At the PET-OMat-S (machine-learned potential) level, Co3Ni2AgSb6 in R-3 shows an elastic constant C44 of 50.05 GPa, a Poisson's ratio (Hill average) of 0.317, a longitudinal speed of sound in a polycrystal of 4.258 km/s, a transverse speed of sound in a polycrystal of 2.206 km/s and an elastic Debye temperature of 279.3 K.